PBEsol gives AuCu (1 0 0) (space group Pmmn) (d_slab = 7.0 Å) a γ_surf of 1.5 J/m^2.

PET-OMat-S (machine-learned potential) predicts that Al2CoRu (1 1 0) (space group Fm-3m) (d_slab = 6.2 Å) has a γ_surf of 2.1 J/m^2.